Computed values

[r2SCAN meta-GGA] amorphous In-Ga-Zn oxide (In:Ga:Zn = 3:2:1), O atom (bonded to 3 In and 1 Ga; 3.01 Å from the defect) at an O vacancy holding one H (charge +1; as H on metal; the missing O was bonded to 2 In and 2 Ga; nearest metals In at 2.0 Å, Ga at 2.3 Å, In at 2.3 Å, Ga at 2.4 Å and In at 2.9 Å) (remark: not checked against measurements; a learned potential made the glass; without the cell's charged background, about 0.2 eV higher per unit of positive charge; with the core hole its sign may differ): initial-state O 1s binding energy relative to the average for oxygen in the defect-free film = 0.13 eV, defect-induced initial-state shift in the O 1s binding energy of the same atom = 0.06 eV
[ωB97X-D3(BJ)] gaseous Sb(OH)3⁺, doublet, cation of: trihydroxoantimony: Sb Hirshfeld charge = 0.99 e, Hirshfeld group charge of each hydroxido ligand = 0.00 e, Hirshfeld spin on Sb = 0.43, Hirshfeld spin population ρs of each hydroxo group = 0.19
[DFT (PBEsol)] polar orthorhombic (Pca21) HfO2 with Co on 6.25% of the cation sites and compensating vacancies on 3.12% of the O sites, stress-free, one quasi-random Hf30Co2O62 cell, uniform polarization reversal through the tetragonal structure (remark: the same calculation in r2SCAN+rVV10 missed its lab check; real films switch at far lower fields): intrinsic coercive field from the maximum slope of the switching path, forward = 13.3 MV/cm, backward-switching intrinsic Ec, from the steepest gradient of the energy–polarization path = 9.2 MV/cm
[r2SCAN+rVV10] a single W adatom on TiN(111), with a full layer of NH in the places of the next N, unreacted with the surface (remark: this method missed its lab check; rests on an intact structure that is metastable against reacting with the surface; an idealized termination): adatom binding energy Eb, free-atom reference (positive = bound) = 4.11 eV
[HSE06 hybrid DFT] InGaZnO4 (space group P2/m), F on O's site next to interstitial F, with its cations ordered, in its lowest form at each charge (remark: the supercell may bias an open shell's anisotropy; not checked against measurements): lowest eigenvalue of the elastic dipole tensor in charge state +1, with the Fermi level at the VBM (positive for lattice expansion) = 12.2 eV, middle principal elastic dipole moment at charge +1, Fermi level at VBM (sign convention: positive expands the crystal) = 14.4 eV, highest principal component of the elastic dipole tensor, P_max (charge state +1, Fermi level at the valence band maximum, positive for expansion of the host) = 17.4 eV
[r2SCAN-D4//ωB97X-D3(BJ)] La⁻ formation from gaseous La(SH) by electron attachment with loss of neutral SH (remark: not checked against measurements; an atom's spin-orbit lowering may be too small): thermochemical threshold at 0 K = 3.36 eV
[optB88-vdW//rev-vdW-DF2] dissociation of adsorbed SiH4 into adsorbed SiH3 and H on (CH3)3CN-precovered Mo(110) (1.7 (CH3)3CN per nm²), 1.75 nm² cell (remark: the same calculation in rev-vdW-DF2 missed its lab check on clean surfaces' barriers; an adsorbed state may be short-lived; no saddle was found on the path): energy at the proposed path's maximum minus that of the non-interacting adsorbed products = 0.38 eV
[HSE06 on r2SCAN+rVV10 geometries] ferroelectric orthorhombic phase of HfO2 with 50% Zr on cation sites, the dopants filling neighbouring cation layers perpendicular to [100] one after another, stress-free, Hf16Zr16O64 cell, uniform polarization reversal through the tetragonal structure: calculated bandgap energy (at the transition state) = 5.94 eV